With r2SCAN-D4//ωB97X-D3(BJ), we obtain for the gas-phase dissociative electron attachment e⁻ + ScCl2(OMe) → ScCl2 + OCH3⁻ (remark: not checked against measurements) a thermochemical onset at 0 K of 3.60 eV.

With HSE06 on r2SCAN geometries, we obtain for the full screw dislocation in GaP (space group F-43m) (Burgers vector 1/2⟨110⟩, line along ⟨110⟩, core structure: glide set, reconstructed with a double period, dipole array with cores 19 Å apart) (remark: not checked against measurements) an E/L (core + elastic) of 0.896 eV/Å.

With transition-state theory on r2SCAN+rVV10 (no better than guessing on published processes), we obtain for the initial uptake of MoCl5 after the inhibitor aniline (100 Pa; a full layer wherever it stays) on pristine Mo(110) compared with an amorphous Si3N4 surface carrying 4.3 NH2 and 4.3 NH groups per nm² (P_prec = 10 Pa) (remark: this method missed its lab check on sticking probabilities; first steps on ideal surfaces, not a film's selectivity; one patch of a glass that a learned potential made; the slab has a lower form; this approach missed its lab check on selectivity; uptake on Si3N4 may be too high) a log10 uptake rate on Mo(110) minus log10 uptake rate on Si3N4 at 250 °C of 0.0.

With r2SCAN+rVV10, we obtain for a 6-atom aluminum cluster supported on bare β-Mo2N(001) (not reacted with the substrate) (remark: this method missed its lab check; the slab's magnetism may be an artefact) an energy of the heaped or upright form less the flat-lying form of 0.92 eV.

Calculations on an isolated pair of neutral He and Sr atoms (lowest electronic state found, classical scattering by the repulsive part of the potential, He striking Sr at rest, by laboratory energy) with scalar-relativistic r2SCAN (remark: not checked against measurements) yield a nuclear stopping power per unit atomic number density at 105 eV of 14.9 eV Å², a nuclear stopping power per unit atomic number density at 314 eV of 21.2 eV Å², a nuclear stopping power per unit atomic number density at 1046 eV of 26.1 eV Å² and a nuclear stopping power per unit atomic number density at 3137 eV of 26.9 eV Å².

Calculations on wurtzite GaN co-doped with Mg (33.3% of cation sites) and Ta (16.7% of cation sites) (cell and ions relaxed to zero stress, one Ga24Mg16Ta8N48 SQS cell, single ferroelectric domain) with DFT-LDA (remark: not checked against measurements) yield a piezoelectric stress constant e33 of 1.99 C/m², a piezoelectric stress constant e31 of -0.47 C/m², a piezoelectric stress constant e15 of -0.24 C/m² and a piezoelectric stress constant e31,f of a clamped thin film of -1.56 C/m².

Calculations on the formation of iPr-amd* and SiH2* from SiH2N(C(CH3)(NCH(CH3)2))(CH(CH3)2)* on the CoSi2(111) surface terminated by Si atoms (iPr-amd: N,N'-diisopropylacetamidinate) with RPBE//rev-vdW-DF2 (remark: not checked against measurements) yield a reaction energy E_rxn, non-interacting separate adsorbates of 0.39 eV.

Calculations on a Ga atom (bonded to 4 O at 1.77 to 2.08 Å; 5.0 Å from the defect's centre; 0.1 Å into the β-Ga2O3 from the interface) at an O vacancy with added H (charge +3; 4.6 Å into the β-Ga2O3 from the interface) in a stack of amorphous Al2O3 on β-Ga2O3(-201) with r2SCAN ΔSCF on HSE06 geometries (remark: atoms' shifts narrowly missed their lab check; one small model of the interface; the glass has partly ordered; includes a wider rearrangement of the stack; atoms move off their sites; the passivant doesn't stay bonded at the defect) yield a Ga 2p chemical shift relative to the same atom in the absence of the defect of 1.31 eV.

Calculations on a surface Si atom (bonded to 4 O, and to O of the adsorbate; 1.5 Å below the adsorbate-free surface's top heavy atom) beside intact adsorbed acetylacetone (enol) on dried a-SiO2 slab with a free OH coverage of 1.4 nm⁻² and strained Si exposed at the surface (surface coverage 0.69 nm⁻²) with r2SCAN+rVV10 (remark: one small patch, and a learned potential made the glass; the surface is metastable, as it has a lower form; at best metastable, as a reacted form is lower) yield a min. Si-O bond distance of 1.70 Å, a length of the longest silicon–oxygen bond of 1.79 Å and a substrate–adsorbate bond distance d(Si–O) of 1.72 Å.

Calculations on the gas-phase dissociative ionization e⁻ + MoO2HCl → MoO2H⁺ (rearranged) + Cl + 2 e⁻ with B2GP-PLYP-D3(BJ)//ωB97X-D3(BJ) (remark: not checked against measurements) yield a thermochemical onset at 0 K of 12.82 eV.

With ωB97M-V/C-PCM//B3LYP-D4, we obtain for Ge–O bond cleavage in GeF3-OGe(OH)3 (a cluster model of GeO2) by HF in aqueous solution (3 extra explicit H2O, [etchant] = 1 M, associative pathway) (remark: this method missed its lab check; the change with temperature is unreliable) a log10 of the Eyring rate constant per bond (s⁻¹) at 80 °C and 1 M etchant of 7.5.

With GGA-PBEsol, we obtain for P21/c monoclinic ZrO2 with 12.5% La and 6.25% Ce cation-site substitution and 3.12% compensating O-site vacancies (zero stress, one Zr26La4Ce2O62 special quasirandom structure (SQS)) (remark: not checked against measurements) an ε∞ (mean) of 5.32.

Calculations on an O atom (bonded to C; O-C 1.14 Å; one of 2 alike) of intact adsorbed dicobalt hexacarbonyl tert-butylacetylene on pristine Rh(111) (surface coverage 1.01 nm⁻²) with r2SCAN ΔSCF on r2SCAN+rVV10 geometries (remark: not checked against measurements; at best metastable, as a reacted form is lower) yield a core-level O 1s binding-energy shift (relative to O bonded to C in gaseous CCTBA, after adding the adsorbate-free surface's work function) of -1.73 eV, an initial-state part of the O 1s shift (relative to O bonded to C in gaseous CCTBA, after adding the adsorbate-free surface's work function) of 0.33 eV and a final-state (screening) part of the O 1s shift (relative to O bonded to C in gaseous CCTBA, after adding the adsorbate-free surface's work function) of -2.06 eV.

With r2SCAN-D4//ωB97X-D3(BJ), we obtain for the reaction MoF5(NH2)(g) → MoF4(NH2)(g) + F(g) (remark: not checked against measurements) a bond cleavage energy at 0 K of 3.63 eV.

With B2GP-PLYP-D3(BJ)//ωB97X-D3(BJ), we obtain for the gas-phase dissociative electron attachment e⁻ + WO2(NH2)2 → WO(NH2)2 + O⁻ (remark: not checked against measurements) a thermochemical onset at 0 K of 5.95 eV.

Calculations on an O atom (bonded to 4 In; 2.85 Å from the defect) at interstitial H (charge +1; as a hydroxyl; nearest metals In at 2.6 Å, In at 2.7 Å, In at 2.7 Å, In at 3.0 Å and Ga at 3.0 Å) in amorphous In-Ga oxide (In:Ga = 1:1) with r²SCAN (remark: such values missed their lab check; a learned potential made the glass; includes a lasting rearrangement of the glass; the sign means little, as η is near 1) yield an oxygen-17 quadrupolar coupling C_Q of -2.19 MHz and a quadrupolar asymmetry of 0.92.